{"compound": "gas-phase dissociative ionization e⁻ + IrCp(C2H4) → IrCp⁺ + C2H4 + 2 e⁻", "method": "PBE0-D3(BJ)//ωB97X-D3(BJ)", "remark": "not checked against measurements", "0 K thermochemical threshold energy [eV]": 9.46}
{"compound": "dissociative electron attachment to gas-phase AlCl2(NiPr2) forming NiPr2⁻ and AlCl2", "method": "ωB97M-V//ωB97X-D3(BJ)", "remark": "not checked against measurements", "0 K thermochemical threshold energy [eV]": 3.27}
{"compound": "the gas-phase ion-pair formation e⁻ + PHCl2 → PHCl⁺ + Cl⁻ + e⁻", "method": "ωB97M-V//ωB97X-D3(BJ)", "remark": "not checked against measurements", "0 K thermochemical threshold energy [eV]": 8.76}
{"compound": "gas-phase dissociative electron attachment e⁻ + Se(SiMe3)2 → Se(SiMe3) + SiMe3⁻", "method": "B2GP-PLYP-D3(BJ)//ωB97X-D3(BJ)", "remark": "not checked against measurements", "0 K thermochemical threshold energy [eV]": 2.80}
{"compound": "dipolar dissociation (DD) channel e⁻ + NbCl3 → Cl⁻ + [NbCl2]⁺ + e⁻ (gas phase)", "method": "r2SCAN-D4//ωB97X-D3(BJ)", "remark": "not checked against measurements", "0 K thermochemical threshold energy [eV]": 8.82}
{"compound": "gas-phase dissociative electron attachment e⁻ + TiCp(OH)3 → Ti(OH)3⁻ + Cp", "method": "r2SCAN-D4//ωB97X-D3(BJ)", "remark": "not checked against measurements", "0 K thermochemical threshold energy [eV]": 2.94}
{"compound": "gas-phase dissociative ionization e⁻ + MoCl4(PMe3)2 → MoCl4(PMe3)⁺ + PMe3 + 2 e⁻", "method": "B2GP-PLYP-D3(BJ)//ωB97X-D3(BJ)", "remark": "not checked against measurements", "0 K thermochemical threshold energy [eV]": 9.29}
{"compound": "appearance of F⁺ from gaseous RhF6 under electron impact (co-products: RhF5 + 2 e⁻)", "method": "r2SCAN-D4//ωB97X-D3(BJ)", "remark": "not checked against measurements", "0 K thermochemical threshold energy [eV]": 20.25}
{"compound": "gas-phase dissociative ionization e⁻ + RuMe(CO) → RuMe + CO⁺ + 2 e⁻", "method": "r2SCAN-D4//ωB97X-D3(BJ)", "remark": "not checked against measurements", "0 K thermochemical threshold energy [eV]": 16.29}
{"compound": "Br⁻ production by DEA to gas-phase RuBr4 with RuBr3 as the neutral fragment", "method": "CCSD(T)//ωB97X-D3(BJ)", "remark": "not checked against measurements", "0 K thermochemical threshold energy [eV]": -1.23}
{"compound": "gas-phase dissociative electron attachment e⁻ + Et2S2 → CH3CH2SSCH2 + CH3⁻", "system": "parent molecule: diethyl disulfide", "method": "B2GP-PLYP-D3(BJ)//ωB97X-D3(BJ)", "remark": "not checked against measurements", "0 K thermochemical threshold energy [eV]": 3.53}
{"compound": "gas-phase dissociative electron attachment e⁻ + GeMe(NH2) → GeMe⁻ + NH2", "method": "B2GP-PLYP-D3(BJ)//ωB97X-D3(BJ)", "remark": "not checked against measurements", "0 K thermochemical threshold energy [eV]": 3.03}